Calculated properties

PBEsol predicts that Cs₂Rb₂NaAg₃S₄ (Fmm2, orthorhombic) (in the unit cell of Cs₂Rb₂K₃NaS₄) has a computed band gap of 0.75 eV. HSE06 predicts that CaLaAuIn (F-43m, cubic) has a computed band gap of 0.00 eV. r2SCAN gives Ga₂AlN₂P (P3m1, trigonal) (+1% biaxial strain parallel to (11-20)) a computed band gap of 0.00 eV. HSE06 predicts that BaRhAu₂ (R-3m, rhombohedral) (in the unit cell of BaRhCu₂) has a computed band gap of 0.00 eV. r2SCAN gives KTaAs2 (I-42d) (-0.8% biaxial strain in the (001) plane) a computed band gap of 0.81 eV. PBEsol predicts that MoPdNi₄ (F-43m, cubic) has a computed band gap of 0.00 eV. HISS predicts that HfCu5Al4 (P4/mmm) has a computed band gap of 0.00 eV. TASK gives Cd₂Zn₂S₃Te (P3m1, trigonal) a computed band gap of 0.83 eV. HSE06 gives InGaPSb (R3m, rhombohedral) (in the unit cell of InAlPSb) a computed band gap of 0.00 eV. LDA+U predicts that Rb₂FeRuO₆ (R3m, rhombohedral) has a computed band gap of 0.00 eV. HSE06 predicts that Sn₂Cd₂STe₂Se (Pm, monoclinic) (in the unit cell of Sn₂Ge₂STe₂Se) has a computed band gap of 0.00 eV. sX-LDA gives Bi₄P₂S₃ (P-3m1, trigonal) a computed band gap of 0.75 eV.